Mn2CrTiTe6 in R3 was studied in r²SCAN+rVV10, where its D(E_F) equals 0.35 per eV per atom. hexagonal Ca3CuGa3Sn2 in P-62m, hexagonal was studied in DFT (r2SCAN), where its D(E_F) equals 0.23 per eV per atom. Within DFT (r2SCAN), MgIn2Al in P4mm is found to have a D(E_F) of 0.40 per eV per atom. Within DFT (r2SCAN), orthorhombic Sr3Au4Ge4 in Immm, orthorhombic is found to have a D(E_F) of 0.44 per eV per atom. rhombohedral Sc4CoIr2 in R-3m, rhombohedral was studied in DFT (r2SCAN), where its D(E_F) equals 0.56 per eV per atom. monoclinic Pa6C5H in C2/m, monoclinic was studied in DFT (r2SCAN), where its D(E_F) equals 0.62 per eV per atom. BaZn in Pm-3m was studied in DFT (r2SCAN), where its D(E_F) equals 0.72 per eV per atom. Within DFT (r2SCAN), orthorhombic Sr3Ca3Pd4 in Amm2, orthorhombic is found to have a D(E_F) of 0.26 per eV per atom.